Calculated properties

transition-state theory on optB88-vdW//r²SCAN+rVV10 run on a-SiO2 with a surface OH coverage of 4.1 per nm², MoCl5 adsorbed on a full inhibitor layer of 1,3-diisopropylimidazol-2-ylidene (bound by IiPr + H* → C9H17N2*; 0.7 per nm²), 1.45 nm² cell (remark: not checked against measurements; one patch of a glass that a learned potential made; the slab has a lower form; with estimated vibrations) finished: Arrhenius activation energy for molecular desorption (400 °C) = 2.25 eV, lg(k_des/s⁻¹), molecular desorption, T = 250 °C = -2.7, lg(k_des/s⁻¹), molecular desorption, T = 400 °C = 2.2, lg(k_des/s⁻¹), molecular desorption, T = 550 °C = 5.2
r²SCAN run on amorphous-phase InGaZnO4, O atom (bonded to 1 In, 2 Ga and 1 Zn; 2.67 Å from the defect) at an O vacancy holding two H (charge +2; as one H on metal and a hydroxyl; the missing O was bonded to 1 In, 1 Ga and 1 Zn; nearest metals Zn at 1.9 Å, Ga at 2.0 Å, In at 2.5 Å, Ga at 2.7 Å and Ga at 3.1 Å) (remark: such values missed their lab check; a learned potential made the glass; the sign means little, as η is near 1) finished: nuclear quadrupole coupling constant C_Q of ¹⁷O = -1.73 MHz, EFG asymmetry parameter η = 0.94